## coincidence interface of Mo(110) with N-terminated TiN(111), lattices matched 14:13 by surface cells, in-plane rotation 0.8°, TiN lattice strained to fit by 0.2% and -2.7%
r2SCAN+rVV10 results
remark: not checked against measurements; an idealized interface
work of cleaving inside the Mo, leaving its interfacial layer attached: 6.50 J m⁻²

## coincidence interface of Mo(110) with Si-terminated 3C-SiC(111), lattices matched 6:5 by surface cells, in-plane rotation 19.5°, SiC lattice strained to fit by 2.3% and 0.2%
PBEsol results
remark: not checked against measurements; an idealized interface; its electronic or magnetic state is unsure
work of cleaving inside the Mo, leaving its interfacial layer attached: 6.18 J m⁻²